First-principles data

Task: estimate the r2SCAN+rVV10 with HSE06 band edges result for P21/c Bi2O3(010) on Cmc21 Cs2S3(010), fit 2.
Answer: valence offset (film less substrate) -1.16 eV and conduction offset (film less substrate) -0.516 eV

Q: What does r2SCAN+rVV10 with HSE06 band edges give for Pnnm RuSb₂ (010) on P3̄m1 ZrSe₂ (0001)?
A: The valence offset (film less substrate) is 0.169 eV and the conduction offset (film less substrate) is -0.155 eV.

Q: What does r2SCAN+rVV10 with HSE06 band edges give for Pbam Pb₃O₄ (110) on Fm3̄m AgBr (111)?
A: The valence offset (film less substrate) is -0.210 eV and the conduction offset (film less substrate) is -0.412 eV.

Q: What does r2SCAN+rVV10 with HSE06 band edges give for P-6m2 InSe(0001) on P21/m Zn3Mo2O9(001)?
A: The valence offset (film less substrate) is 1.33 eV and the conduction offset (film less substrate) is -1.97 eV.

Task: estimate the r2SCAN+rVV10 with HSE06 band edges result for Fm3̄m AgBr (100) on P4/nmm BaHfN₂ (001), fit 2.
Answer: valence offset (film less substrate) -1.63 eV and conduction offset (film less substrate) -1.83 eV

Q: What does r2SCAN+rVV10 with HSE06 band edges give for F4̄3m GaP (110) on P4/nmm SrHCl (101), fit 2?
A: The valence offset (film less substrate) is 1.98 eV and the conduction offset (film less substrate) is -0.845 eV.

Q: What does r2SCAN+rVV10 with HSE06 band edges give for Fm3̄m CaS (100) on Pm3̄m CsPbCl₃ (100)?
A: The valence offset (film less substrate) is -0.730 eV and the conduction offset (film less substrate) is 1.11 eV.

Q: What does r2SCAN+rVV10 with HSE06 band edges give for Pm-3m SrTiO3(110) on Pmc21 ScAlN2(010) [wurtzite (10-10)], fit 2?
A: The valence offset (film less substrate) is -2.13 eV and the conduction offset (film less substrate) is -3.01 eV.